Within HSE06 at r²SCAN's lattice, the N(i) defect in aluminium nitride (AlN) (Cs geometry, charge q = 0) is found to have a d(N–N) at the defect of 1.363 Å. Within DD-RSH-CAM + a hydrogenic model with r²SCAN's band mass, the Li(i) defect in galena (lead sulphide) (remark: a lower state may be missing; spin-orbit coupling matters here, and is left out; this method missed its lab check) is found to have an E(0/+1) - E_VBM of 0.59 eV and a donor ionization energy (0/+1) of 0.00 eV. Within transition-state theory on rev-vdW-DF2//r²SCAN+rVV10, the reaction AlMe2* → AlMe* + Me* (further dissociation; following AlMe3 → AlMe2* + Me*; the grafted Al is bonded to two O of the surface) on bare HfO2(-111) (monoclinic) (in-plane supercell area of 1.31 nm²) (remark: not checked against measurements) is found to have a log10 of the barrier-crossing rate constant (k in s⁻¹) at 100 °C of 1.1, a log10 of the barrier-crossing rate constant (k in s⁻¹) at 200 °C of 3.5, a log10 of the barrier-crossing rate constant (k in s⁻¹) at 300 °C of 5.0 and a log10 of the barrier-crossing rate constant (k in s⁻¹) at 400 °C of 6.1. Within r²SCAN molecular dynamics, one impact of a neutral 15 eV Ar atom on bare non-crystalline InGaZnO4 (incident at 90° to the surface plane, undeflected path 0.86 Å from O and 1.02 Å from Zn, respectively 2.0 and 2.0 Å beneath the highest host atom, depth positive below that atom, target temperature 0 K) (remark: the total energy wasn't well conserved; one trajectory, not a mean; a learned potential made the glass) is found to have an instantaneous slab kinetic energy (t = 64.7 fs) of 7.16 eV, an instantaneous slab kinetic energy (t = 82.7 fs) of 4.93 eV, an instantaneous slab kinetic energy (t = 100.7 fs) of 5.09 eV, an instantaneous slab kinetic energy (t = 118.7 fs) of 4.94 eV, an instantaneous slab kinetic energy (t = 136.7 fs) of 4.39 eV and an instantaneous slab kinetic energy (t = 178.7 fs) of 4.86 eV. Ti(Si)–P(Si) in 4H-carborundum (P63mc) (4H polytype, charge 0, spin 1/2, on the quasi-cubic site of Si and the quasi-cubic site of Si, about C1 symmetry, nucleus: Si with 4 C at 1.84 to 1.90 Å, 3.19 Å from the atom with the most spin) was studied in HSE (remark: the isotropic part lacks core polarization), where its smallest-magnitude principal value of the ²⁹Si hyperfine tensor equals -30.6 MHz, its median-magnitude eigenvalue of A(²⁹Si) equals -31.0 MHz and its largest-magnitude principal value of the ²⁹Si hyperfine tensor equals -34.6 MHz. Within HISS + one-dimensional multiphonon theory with HSE06 coupling, the Ta(i) defect in gallium(III) nitride (GaN) (net magnetization 0 μB (q = +3), 1 μB (q = +2)) (remark: the same atoms are lower as another defect; other routes probably dominate; depends on where the coupling is taken; such values missed their lab check badly, and real capture can be far faster) is found to have a direct multiphonon electron capture cross-section at room temperature, charge state +3 of 8.2e-20 cm². InGaZnO4 (space group R3m) doped with 1.4×10²¹ cm⁻³ Tl on 11.1% of the Zn sites (layered Ga/Zn ordering, periodically repeated neutral impurities, r2SCAN lattice of the pure host crystal, spin-orbit coupling not included) was studied in r²SCAN (remark: not checked against measurements), where its rigid-band Fermi level above the CBM of the pristine host at the same electron density equals 1.338 eV and its rigid-band density of states at the Fermi level of the undoped host at the same electron concentration equals 2.1e+21 per eV per cm³. Within PBE0-D3(BJ)/SMD//B3LYP-D4, the aqueous oxidation of the Si-Si bond of Si(OH)3-SiH2CH3 (a cluster model of carbon-doped silicon) by peracetic acid (reactants plus 3 explicit H2O, etchant conc. 1 M, multistep oxidative route) (remark: this method missed its lab check; the change with temperature is unreliable) is found to have a log10 of the Eyring rate constant per bond (s⁻¹) at 80 °C and 1 M etchant of 0.5. Within GGA-PBEsol, wurtzite ZnO alloyed with Na and Y at 16.7% and 16.7% of the cation sites, respectively (no applied stress, one SQS realization with cell contents Zn32Na8Y8O48) (remark: the same calculation in r2SCAN+rVV10 missed its lab check) is found to have an in-plane optical dielectric constant (perpendicular to c) of 4.37 and an ε_zz^∞ (z ∥ c) of 4.45. Within r²SCAN on r²SCAN+rVV10 geometries, an F atom (bonded to C; one of 6 alike) of intact adsorbed hexafluoroacetylacetone (enol) on clean (111) surface of aluminum (surface coverage 0.91 nm⁻²) (remark: the hole is probably overscreened in this small cell) is found to have an atoms-in-molecules (AIM) charge on F with the core vacancy present and its charge counted of 0.04 e and a ΔN_Bader of the adsorbate (core-hole state minus ground state, overestimates charge transfer) of 0.40. Hf(Ga)–Ca(Ga) in β-gallia (C2/m) (ground-state configuration in each charge state) was studied in r²SCAN (remark: not checked against measurements), where its relaxation volume in charge state 0 equals 20.2 Å3, its slope of the defect formation energy versus biaxial strain in the (001) plane (tensile positive) for charge state 0 equals -334 meV/% and its strain coefficient of the formation energy for uniaxial stress along [100], tension positive, charge state q = 0 equals -70 meV/%. three-reactant thermal ALD of tungsten on the W(110) facet, with a W(CH3)6 dose, then an O3 dose, then a H2 dose (doses: 10 Pa for 2 s then 100 Pa for 10 s then 100 Pa for 10 s, with 5 s purges) was studied in a mean-field microkinetic model on r²SCAN+rVV10//rev-vdW-DF2 (worse than guessing on published processes) (remark: this model missed its lab check; the model has no sink for the precursor's carbon, so any that stays limits growth; saturation is unsure, as dense layers rebuild the surface; self-limited growth, with solid W17O47 favoured), where its net W GPC at 100 °C equals 2.2 atoms/nm² and its net W GPC at 200 °C equals 2.2 atoms/nm². Within HSE, Te(Si)–Au(Si) in elemental silicon (Si) (ground-state configuration in each charge state) (remark: the spin is unsure; it may have changed its form) is found to have a formation enthalpy change of the defect in charge state +1 with uniaxial loading along [110] to -1% strain, preferred orientation, Fermi energy at the valence-band edge of 0 meV. Within rev-vdW-DF2, H2 adsorbed on Mo(110) precovered with 1.7 PhMe per nm² (in-plane cell area 1.75 nm²) (remark: the search may have missed a lower arrangement of the layer) is found to have a sum of net atomic Bader charges over the adsorbate of -0.20 e, a work-function difference between the surface with and without the adsorbate of -0.05 eV and a highest harmonic vibrational frequency of the adsorbate of 2414 cm-1. the AbbA BccB stacking configuration of a parallel GaSe bilayer (under 2 GPa of vertical compressive stress, atomic planes lettered upward, capitals mark anions) was studied in rev-vdW-DF2 (remark: not checked against measurements), where its electrostatic potential difference (vacuum above minus vacuum below) equals -40.7 mV, its in-plane rigid-layer mode frequency equals 19.6 cm-1, its layer-breathing phonon frequency with the layers treated as rigid equals 36.4 cm-1 and its average electrostatic potential at the top-layer atoms relative to the bottom-layer atoms equals -42.2 mV. H(i)–N(O) in bixbyite indium sesquioxide (Ia-3) (spin-polarized, total moment 1 μB at charge state +1 and 0 μB at charge state 0, not the lowest-energy structure but a metastable one at charge state +1) was studied in r²SCAN + one-dimensional multiphonon theory with HSE06 coupling (remark: one charge is never the lowest (negative U); the host also self-traps holes; from an extrapolated curve; such values missed their lab check badly, and real capture can be far faster), where its direct non-radiative multiphonon capture cross-section for holes at room temperature, defect initially in charge state 0 equals 9.9e-16 cm². An O atom (neighbours Zn at 2.02 Å (which has 5 O), Zn at 2.13 Å (5 O), In at 2.17 Å (5 O), In at 2.19 Å (5 O); 2.45 Å from the defect) at an O vacancy (charge 0; the missing O was bonded to 2 In and 3 Zn; nearest metals Zn at 2.0 Å, In at 2.0 Å, Zn at 2.1 Å, In at 2.2 Å and Zn at 2.5 Å) in amorphous In-Zn oxide (In:Zn = 1:2) was studied in LAK with a full core hole on r²SCAN geometries (remark: such values missed their lab check; a learned potential made the glass; it may ionize in a larger cell), where its chemical shift of the O K absorption edge onset vs. the same atom with the defect absent equals -0.27 eV and its shift of the intensity-weighted mean energy of the O K-edge absorption vs. the same atom with the defect absent equals 0.00 eV. Within r²SCAN, a free-standing 0.87 nm thick (110) film of Ru2Al3 (I4/mmm) (4 atomic layers, 300 K, current along [1-10]) (remark: not checked against measurements) is found to have a width-normalised ballistic conductance for a chemical potential shift of -0.2 eV of 7.04 G₀/nm, a width-normalised ballistic conductance for a chemical potential shift of -0.1 eV of 6.70 G₀/nm, a width-normalised ballistic conductance for a chemical potential shift of +0.1 eV of 5.43 G₀/nm and a width-normalised ballistic conductance for a chemical potential shift of +0.2 eV of 4.85 G₀/nm. the breaking of the Si–O bond of Si(CH3)2–O by HF in aqueous solution, in the Si(CH3)2O(SiH2O)3 ring representing a low-k organosilicate (3 additional explicit H₂O, etchant at 1 mol L⁻¹, associative reaction path) was studied in ωB97M-V/C-PCM//B3LYP-D4 (remark: this method missed its lab check; the change with temperature is unreliable), where its log10 of the Eyring rate constant per bond (s⁻¹) at 80 °C and 1 M etchant equals -4.8. Within HSE06 ΔSCF, an Al atom (bonded to 4 O at 1.75 to 1.84 Å; 2.2 Å from the defect's centre; 4.1 Å into the amorphous Al2O3 from the interface at the Ga face (0001) of Al0.25Ga0.75N) at an O vacancy (charge +2; 3.6 Å into the amorphous Al2O3 from the interface at the Ga face (0001) of Al0.25Ga0.75N) in a stack of Al2O3/Al0.25Ga0.75N(0001) (remark: atoms' shifts narrowly missed their lab check; one small model of the interface; the glass has partly ordered; includes a wider rearrangement of the stack; the frozen core made Al's shifts 12% off in test molecules) is found to have a defect-induced shift in the Al 2p binding energy of the same atom of 1.36 eV. Within r²SCAN+rVV10, cluster of 4 Zn atoms on Cu(111) (most favorable adsorption geometry found, cluster unreacted with the surface) (remark: this method missed its lab check; a larger cell may hold a lower, longer shape) is found to have an average adatom–adatom binding energy per atom of the cluster, isolated-adatom reference (positive = attractive) of 0.06 eV, a detachment energy of one atom to an isolated adatom of -0.01 eV, a per-atom energy with the bulk metal as zero of 0.10 eV, a binding energy per atom relative to free atoms (positive = bound) of 1.59 eV and an energy cost of dividing into two surface-bound clusters with 2 and 2 atoms of 0.28 eV. Within LDA + Kubo-Greenwood on PBEsol geometries, randomly distributed Zr vacancies in Zr4Al3 (P6/mmm) (11% of Zr sites or 6.2 defects per 100 total sites, initial magnetic moments parallel, no phonons, isotropic average) (remark: many defects may have changed form on relaxing; relaxed without spin) is found to have a residual electrical resistivity of the up-spin subband alone (initial moments taken as spin up) of 240 μΩ-cm and a spin-down residual resistivity (spin antiparallel to the initial moments) of 240 μΩ-cm. Within ωB97X-D3(BJ), gaseous IrCp(vtms)(CO)⁺ (doublet, cation of: carbonyl(cyclopentadienyl)(vinyltrimethylsilane)iridium) is found to have a Hirshfeld charge q(Ir) of 0.27 e, a sum of Hirshfeld atomic charges over the C5H5 ligand of 0.39 e, a Hirshfeld charge on the vinyltrimethylsilane ligand of 0.23 e, a Hirshfeld charge on the CO ligand of 0.11 e, a Hirshfeld spin density on Ir of 0.51 and a Hirshfeld spin population on the Cp ligand of 0.23. Within PBEsol + Landauer transport, the (10-14) twin boundary in WC-type TaN (remark: the same calculation in r2SCAN missed its lab check on pure metals' clean boundaries; a lower structure may exist; sensitive to the cell, as the crystal has few channels) is found to have a RA of 230 fΩ m², a mean reflection coefficient for electrons of 88.4 % and a Landauer conductance per unit cross-sectional area of 0.003844 ×10¹⁵ S/m².